Formula; Space group; Theory; Remark; Result
ordered Ba0.5Sr0.5Pt; #187; r²SCAN; -; "energy above competing phases 16 meV/atom; states at Fermi level 0.23 per eV per atom"
BaThN2; #194; r2SCAN+rVV10; -; computed Kane energy of the transition across the least direct gap 0.20 eV
Na2SiN2; #60; r²SCAN; without LO-TO splitting; highest zone-center phonon 891 cm⁻¹
KInTe2; #119; HSE06; -; computed band gap 1.4 eV